First-principles data

low-cristobalite SiO$_{2}$(101) (single-silanol coverage: 4.9 nm⁻²), band of the Hf-H stretch of HfH bonded to two Cl and two O (one mode per cell) at the reacting site after the step O-HfCl3* + H2 → O-HfHCl2* + HCl (earlier: HfCl4 binds at O-H and loses Cl as HCl), A$_{cell}$ = 1.6 nm²
functional: rev-vdW-DF2
remark: the product may have lower forms
mean length of the stretching bonds: 1.855 Å